Computed values

| Crystal | Case | Method | Mean Bader charge of Mg [e] | Mean Bader charge of Hf [e] | Mean Bader charge of Zr [e] | Mean Bader charge of O [e] |
|---|---|---|---|---|---|---|
| Mg-substituted Pbca Hf$_{0.5}$Zr$_{0.5}$O$_2$ (antipolar orthorhombic), Mg/(all cations) = 3.12%, compensating O vacancy site fraction = 1.56% | clamped to the polar phase's (001) plane at 0% biaxial strain, in its own lowest orientation, one quasi-random Zr16Hf15MgO63 cell | r²SCAN+rVV10 | 1.77 | 2.73 | 2.69 | -1.36 |